Calculated properties

Compound & Symmetry & System & Theory & Electron effective mass [m_e] \\
\hline
Al3BAs4 & #160 & - & rMGGAC & 0.16 \\
carbon dioxide-III & - & 2 GPa & r2SCAN+D3(BJ) & 1.32 \\